Simulation summary

We ran r²SCAN on the Ru-H pair (Ru on Mo's site and interstitial H) in Mo (space group Im-3m) (108-site supercell, 1.75 Å apart, sharing 2 host neighbours, H beside 3 Mo) and found that its shortest H-Mo distance is 1.88 Å.